When CsWSbO$_6$ (Ima2) (temperature: 1200) is calculated with PET-MAD corrected by r²SCAN, the average linear CTE (300–1200 K, MD with a DFT-corrected MLIP) is 6.4 ×10⁻⁶ K⁻¹ and the magnitude of the average coefficient of linear thermal expansion between 300 and 1200 K is 6.4 ×10⁻⁶ K⁻¹.
We ran PET-OMat corrected by r²SCAN, by classical dynamics on Sm$_2$AcV$_3$O$_{12}$ (I4$_1$/amd) (temperature: 1200) and found that its average linear CTE (300–1200 K, MD with a DFT-corrected MLIP) is 6.1 ×10⁻⁶ K⁻¹.